First-principles data

With transition-state theory on optB88-vdW//r²SCAN+rVV10, we obtain for the reaction MoO2Br2 → MoO2Br* + Br* on amorphous Al$_2$O$_3$ surface with an OH density of 7.2 nm⁻² (1.11 nm² cell, gas at 10 Pa) (remark: r2SCAN+rVV10 missed its lab check on sticking probabilities; includes a surface proton's move; one patch of a glass that a learned potential made; other bonds change too; the product can fall back, so it assumes a further step that takes 1 s; the slab has a lower form; with estimated vibrations) a log10(net TOF / s⁻¹) at 150 °C, without competing reactions of -1.4, a log10(net TOF / s⁻¹) at 250 °C, without competing reactions of -1.1, a log10(net TOF / s⁻¹) at 350 °C, without competing reactions of -2.9 and a log10(net TOF / s⁻¹) at 450 °C, without competing reactions of -4.4.
With transition-state theory on optB88-vdW//r²SCAN+rVV10, we obtain for the reaction CH3S* → CH3* + S* at a full inhibitor layer of methanethiol (bound by MeSH → CH3S* + ½ H2; 7.8 per nm²) on Mo(110) (clean surface) (1.54 nm² cell) (remark: r2SCAN+rVV10 missed its lab check on layers' densities and losses; the product can fall back, so it assumes a further step that takes 1 s; the products may lie far above their lowest places) a log10(net TOF / s⁻¹) at 150 °C, without competing reactions of 2.2, a log10(net TOF / s⁻¹) at 250 °C, without competing reactions of 1.8, a log10(net TOF / s⁻¹) at 350 °C, without competing reactions of 1.5 and a log10(net TOF / s⁻¹) at 450 °C, without competing reactions of 1.3.
With transition-state theory on r²SCAN+rVV10, we obtain for the reaction O-H* + HfCl4 → O-HfCl3* + HCl at a full inhibitor layer of acetylacetone (enol) (bound by Hacac + OH* → C5H7O2* + H2O; 2.8 per nm²) on Cu$_2$O(100) with 5.6 bridging OH/nm² (model of native copper oxide) (1.43 nm² cell, gas at 10 Pa) (remark: not checked against measurements; with estimated vibrations) a log10(net TOF / s⁻¹) at 150 °C, without competing reactions of -4.9, a log10(net TOF / s⁻¹) at 250 °C, without competing reactions of -4.1 and a log10(net TOF / s⁻¹) at 350 °C, without competing reactions of -3.5.
Calculations on the reaction O-H* + Ru(tmm)(CO)3 → O-Ru(CO)3(tmm·H)* (Ru(tmm)(CO)3 = tricarbonyl(trimethylenemethane)ruthenium) at a full inhibitor layer of octylphosphonic acid (bound by OctPO3H2 + OH* → PC8H18O3* + H2O; 0.7 per nm²) on methylated amorphous SiO$_2$ with 2.8 × 10¹⁴ Si-CH$_3$/cm² and 1.4 × 10¹⁴ OH/cm² (SiOCH model) (1.45 nm² cell, gas at 10 Pa) with transition-state theory on ωB97M-V//r²SCAN+rVV10 (remark: not checked against measurements; one patch of a glass that a learned potential made; the product can fall back, so it assumes a further step that takes 1 s; the slab may have a lower form; with estimated vibrations) yield a log10(net TOF / s⁻¹) at 150 °C, without competing reactions of -24.9, a log10(net TOF / s⁻¹) at 250 °C, without competing reactions of -22.2 and a log10(net TOF / s⁻¹) at 350 °C, without competing reactions of -20.8.
With transition-state theory on optB88-vdW//r²SCAN+rVV10, we obtain for the reaction Ru(tmm)(CO)3 → Ru(tmm)(CO)2* + CO* (Ru(tmm)(CO)3 = tricarbonyl(trimethylenemethane)ruthenium) at a full inhibitor layer of benzotriazole (bound by benzotriazole → C6H5N3*; 1.9 per nm²) on Ru(0001) (clean surface) (1.57 nm² cell, gas at 10 Pa) (remark: not checked against measurements; from a constrained structure, not a true saddle; the inhibitors move aside, over an unknown barrier; with estimated vibrations) a log10(net TOF / s⁻¹) at 150 °C, without competing reactions of 4.2, a log10(net TOF / s⁻¹) at 250 °C, without competing reactions of 4.2 and a log10(net TOF / s⁻¹) at 350 °C, without competing reactions of 4.1.
Calculations on the reaction Ru(dmbd)(CO)3 → Ru(CO)3* + dmbd* (Ru(dmbd)(CO)3 = tricarbonyl(2,3-dimethylbutadiene)ruthenium) at a full inhibitor layer of ethanol (bound by EtOH → C2H5O* + ½ H2; 6.7 per nm²) on pristine TiN(100) (1.78 nm² cell, gas at 10 Pa) with transition-state theory on optB88-vdW//r²SCAN+rVV10 (remark: not checked against measurements; from a constrained structure, not a true saddle; the final products' energy is unknown; with estimated vibrations) yield a log10(net TOF / s⁻¹) at 150 °C, without competing reactions of -52.2, a log10(net TOF / s⁻¹) at 250 °C, without competing reactions of -42.9 and a log10(net TOF / s⁻¹) at 350 °C, without competing reactions of -36.6.
With transition-state theory on rev-vdW-DF2//r²SCAN+rVV10, we obtain for the reaction AsH3 → AsH2* + H* on clean Si(100)-p(2×2) with buckled dimers (1.18 nm² cell, gas at 10 Pa) (remark: this method missed its lab check on sticking probabilities; a by-product's leaving isn't counted; a lower path may exist) a log10(net TOF / s⁻¹) at 150 °C, without competing reactions of 4.5, a log10(net TOF / s⁻¹) at 250 °C, without competing reactions of 4.4, a log10(net TOF / s⁻¹) at 350 °C, without competing reactions of 3.6 and a log10(net TOF / s⁻¹) at 450 °C, without competing reactions of 1.6.
With transition-state theory on rev-vdW-DF2//r²SCAN+rVV10, we obtain for the reaction HfCp(NMe2)3 → Hf(C5H5)(NMe2)2* + NMe2* (HfCp(NMe2)3 = (cyclopentadienyl)tris(dimethylamido)hafnium) at a full inhibitor layer of butylphosphonic acid (bound by BuPO3H2 → PC4H10O3* + ½ H2; 5.4 per nm²), less one molecule per cell, on W(110) (clean surface) (1.48 nm² cell, gas at 10 Pa) (remark: not checked against measurements; a surface atom is drawn up, over an unknown barrier; from a constrained structure, not a true saddle; the final products' energy is unknown; the inhibitors move aside, over an unknown barrier; the reference layer relaxed to a lower form; with estimated vibrations) a log10(net TOF / s⁻¹) at 150 °C, without competing reactions of -116.0, a log10(net TOF / s⁻¹) at 250 °C, without competing reactions of -95.2 and a log10(net TOF / s⁻¹) at 350 °C, without competing reactions of -81.1.